Computed values

MoSe2-supported H-MoSTe layer (Te-Mo-S upward) in AbA BcB registry, stacking written from the bottom layer up, anion sites capitalized, lattice mismatch fully accommodated by strain / HSE06 on r2SCAN+rVV10 geometries (remark: not checked against measurements) / calculated VBM–CBM gap 0.9 eV
ordered Hf0.5Zr0.5O2 [Pc, monoclinic], La_Hf-H_i complex, polar orthorhombic phase, Hf and Zr in alternate (001) planes, charge -1, spin 1/2, about C1 symmetry, nucleus: O with 1 Hf at 2.10 Å, 2 Zr at 2.12 to 2.20 Å and 1 La at 2.50 Å, 2.2 Å from the atom with the most spin / HSE (remark: this charge is never the stable one) / ¹⁷O isotropic hyperfine coupling constant -7.06 MHz / electron–nuclear dipolar coupling constant T for ¹⁷O (A∥ = A_iso + 2T) -5.45 MHz / eQV_zz/h at the ¹⁷O nucleus 1.98 MHz / EFG asymmetry parameter η 0.55 / Voronoi spin population of the atom 0.055 electrons / integrated s spin density inside the atomic PAW sphere 0.001 electrons
SiCl4 adsorbed on Si-terminated NiSi2(111) precovered with 15.6 Si per nm², 1.15 nm² cell / rev-vdW-DF2 (remark: this method missed its lab check on clean surfaces) / Ead (negative = bound) -0.36 eV / change in adsorption energy relative to the clean surface (positive = weaker binding) 0.05 eV
MoSi2 [I4/mmm], Re on Mo's site / r²SCAN (remark: not checked against measurements; may not be converged with the cell's size) / dissolution energy of Re with elemental bulk Re and Mo as reference states 0.28 eV